Computed values

At the ωB97M-V//r2SCAN+rVV10 level, the reaction O-H* + HfCp(NMe2)3 → O-Hf(C5H5)(NMe2)2* + HNMe2 (HfCp(NMe2)3 = (cyclopentadienyl)tris(dimethylamido)hafnium) at a full inhibitor layer of butyl(dimethylamino)dimethylsilane (bound by SiMe2(nBu)(NMe2) + H* → SiC6H15* + C2H7N; 2.1 per nm²), less one molecule per cell, on amorphous SiO2 surface bearing 4.1 OH groups per nm² (A = 1.45 nm² per cell) (remark: not checked against measurements; an unconfirmed saddle; one patch of a glass that a learned potential made; the slab has a lower form) shows an apparent barrier (transition state vs. separated reactants) of -0.92 eV, an E_TS − E_IS, with the adsorbed state as initial state (IS) of 0.16 eV and an E_TS(inhibited) − E_TS(uninhibited), each at its best site of 0.79 eV.
At the r2SCAN+rVV10 level, the reaction SiH2(g) + H* → SiH3* (insertion in a surface bond) at a surface Si atom on H-passivated Si(001)-(2×1) with one Ge atom immediately below the reaction site (A = 2.36 nm² per surface cell) shows a Si-Si internuclear distance across the new bond in the optimized product structure of 2.33 angstrom and a product-state bond length of the newly formed Si–H bond of 1.49 angstrom.
At the r²SCAN level, an O atom (bonded to 1 Ga and 2 Zn at 1.80 to 1.98 Å) in amorphous Ga-Zn oxide (Ga:Zn = 2:1) (defect-free, quenched sample 1) (remark: such values missed their lab check; a learned potential made the glass) shows a nuclear quadrupole coupling constant C_Q of ¹⁷O of 4.90 MHz and a quadrupolar asymmetry parameter η_Q of 0.43.
At the r2SCAN+rVV10//rev-vdW-DF2 level, solid W(C5H15N2Si)(NtBu)2Br (C5H15N2Si has SMILES CN(C)[N-][Si](C)(C)C) (molecular crystal, P21/c, Z = 4 (primitive cell), ordered model of the disordered structure) (remark: the same calculation in rev-vdW-DF2 missed its lab check on differences between like compounds) shows a sublimation energy at 0 K without ZPE of 118.6 kJ/mol and a latent heat of sublimation at 298 K, estimated by subtracting 2RT from the static energy of 113.6 kJ/mol.
According to r2SCAN+rVV10, the etch step XeF2(g) → F (on 2 Mo) + XeF (on 2 Mo) (XeF2 breaking its Xe-F bond) on pristine Mo(110) surface (surface area of 1.12 nm² per cell) (remark: not checked against measurements) has a reaction energy from the separated reactants to the product of -3.83 eV.
According to r²SCAN, Si substituting for Ni at the metastable form of the coincidence interface of Si-terminated NiSi2(111) with N-terminated TiN(111) (7:12 surface-cell coincidence at 10.9° rotation, TiN strained by -2.8% and -2.8%, one antisite atom per 0.88 nm²) (remark: this method missed its lab check; an idealized interface, with no sites tried inside the TiN; the clean interface may be only metastable; the conductor would break within itself first; the fracture surfaces are metastable) has a change in work of separation per antisite atom from the Rice–Wang model, antisite on the NiSi2 fracture surface, negative for embrittlement of -0.83 eV and a work-of-separation change per unit area with the antisite atom on the NiSi2 fracture surface of -0.15 J/m2.
At the HSE06 ΔSCF on r2SCAN geometries level, an O atom (neighbours Zn at 1.89 Å (which has 4 O), In at 2.05 Å (6 O), In at 2.12 Å (6 O)) in amorphous mixed oxide of indium, gallium and zinc in the atomic proportions 2:2:1 (defect-free quenched configuration #3) (remark: not checked against measurements; a learned potential made the glass) shows a XPS chemical shift ΔE_b of the O 1s level relative to its mean in the defect-free film of -0.87 eV.
At the HSE06-D3(BJ)//r2SCAN+rVV10 level, the reaction O-H* + MoO2Cl2 → O-MoO2Cl* + HCl at a full inhibitor layer of butylphosphonic acid (bound by BuPO3H2 + OH* → PC4H10O3* + H2O; 5.4 per nm²), less one molecule per cell, on amorphous Al2O3 with 7.2 OH per nm² (1.11 nm² cell) (remark: not checked against measurements; a higher saddle may lie on the way; one patch of a glass that a learned potential made; the reference layer relaxed to a lower form; the slab has a lower form) shows an apparent barrier (transition state vs. separated reactants) of -0.29 eV and an E_TS − E_IS, with the adsorbed state as initial state (IS) of 0.94 eV.